Within r2SCAN-D4/SMD//B3LYP-D4, the aqueous Si(OH)F2-OSiH3 + H3PO4 reaction (Si–O cleavage, SiO2 cluster model) (6 further explicit waters, etchant at 1 mol/L, associative path) (remark: this method missed its lab check; in ωB97M-V/SMD it lies below a neighboring minimum, so is no barrier from that side) is found to have a Gibbs free energy of the second transition state (H transfer) relative to the separated reactants at 25 °C of 40.8 kJ/mol and a G(TS3, Si-O breaking) − ΣG(isolated reactants) at 25 °C of 48.2 kJ/mol.